First-principles data

Rb2CsKAg4Se4 (C2/m) was studied in PBEsol (remark: without LO-TO splitting), where its highest phonon wavenumber at q = 0 (without LO–TO splitting) equals 178 cm^-1.